Q: What does HSE06 ΔSCF on r2SCAN geometries give for As_O in bixbyite In2O3 (Ia-3) (charge +1, atom: O with 1 As at 1.88 Å and 2 In at 2.20 to 2.21 Å, 1.9 Å from the defect) (remark: such values missed their lab check)?
A: The O 1s core-level shift relative to the perfect crystal is 1.15 eV.

Task: estimate the transition-state theory on rev-vdW-DF2//r2SCAN+rVV10 result for the reaction [S]* + HfCp2Me2 → Me* + [S]Hf(C5H5)2Me* (HfCp2Me2 = bis(cyclopentadienyl)dimethylhafnium) at a full inhibitor layer of butanethiol (bound by BuSH → C4H9* + S* + ½ H2; 2.7 per nm²) on clean (110) facet of W (1.48 nm² supercell, gas pressure 10 Pa) (remark: not checked against measurements; from a constrained structure, not a true saddle; with estimated vibrations).
Answer: Arrhenius activation energy of the reaction from the adsorbed state at 250 °C 1.34 eV, log10 k_fwd (k_fwd in s⁻¹, adsorbed reactant) at 250 °C -2.9, log10 k_r (reverse reaction, k_r in s⁻¹) at 250 °C 11.0 and log10 of forward reaction events per site per second at 250 °C, disregarding the reverse reaction -11.0

Q: What does scalar-relativistic r2SCAN give for an isolated system of one neutral beryllium atom and one neutral tin atom (lowest-lying state found, unrestricted orbitals)?
A: The spin-squared expectation value ⟨S²⟩ at 0.125 Å is 0.00, the spin-squared expectation value ⟨S²⟩ at 0.15 Å is 0.00, the spin-squared expectation value ⟨S²⟩ at 0.2 Å is 0.00, the spin-squared expectation value ⟨S²⟩ at 0.25 Å is 0.00, the spin-squared expectation value ⟨S²⟩ at 0.3 Å is 0.00 and the spin-squared expectation value ⟨S²⟩ at 0.35 Å is 0.00.

Task: estimate the r2SCAN meta-GGA result for a Zn atom (neighbours O at 1.95, 2.02, 2.02 and 2.11 Å; H at 1.69 Å; nearest metal Zn at 2.95 Å; 1.69 Å from the defect) at interstitial H (charge 0; as H on metal; nearest metals Zn at 1.7 Å, Zn at 1.7 Å, Zn at 2.4 Å, Zn at 2.7 Å and Zn at 2.8 Å) in amorphous In-Zn mixed oxide with a molar In-to-Zn ratio of 1:5 (remark: a learned potential made the glass; this form is never the stable one in HSE06).
Answer: s-projected atomic spin population (PAW sphere) -0.009 electrons, p contribution to the atom's net spin in its projector augmented-wave (PAW) sphere -0.005 electrons and d-orbital spin population in the atom's PAW sphere 0.099 electrons